CH₃OH* → CH₃O* + H*, Ru(10-15), 1.2 chd nm⁻² precoverage (1.69 nm² cell, chd: 1,3-cyclohexadiene) was studied in RPBE//rev-vdW-DF2 (remark: the clean surface's cell may differ in width), where its ETS(covered) − ETS(clean), both relative to the gas phase equals 0.22 eV.